| Crystal | Symmetry | Theory | Result |
|---|---|---|---|
| Cr3GaC | Pm-3m, #221 | r²SCAN | average spin moment per Cr atom including induced moments 2.46 μ_B |
| pyrochlore Gd2Hf2O7 | - | r²SCAN | average spin moment per Gd atom including induced moments 7 μ_B |
| V3Fe | P4/mmm, #123 | r²SCAN | average spin moment per Fe atom including induced moments 1.81 μ_B |
| La3NiGaS7 | P6_3, #173 | r²SCAN | average spin moment per Ni atom including induced moments 1.91 μ_B |
| EuAuCd | Pnma, #62 | r2SCAN+U | average spin moment per Eu atom including induced moments 7.21 μ_B |
| TiFeSn | Pnma | r²SCAN | average spin moment per Fe atom including induced moments 2.05 μ_B |
| RbMoCl6 | C2/c, #15 | r2SCAN+U+rVV10 | average spin moment per Mo atom including induced moments 1 μ_B |
| Ba3Cr2MoO9 | P6_3/mmc, #194 | r²SCAN | average spin moment per Cr atom including induced moments 2.85 μ_B |